DFT results

compound, symmetry, theory, log10 of the free hole concentration in cm⁻³ at 300 K
MgZnTeSe, #156, "py-sc-fermi, on r2SCAN's energies with HSE06's band edges", 16.3